[PET-OMat-S (machine-learned potential)] iron palladium in I41/amd, tetragonal, (001) plane strained biaxially by +0.5%: V/N = 13.9 Å^3/atom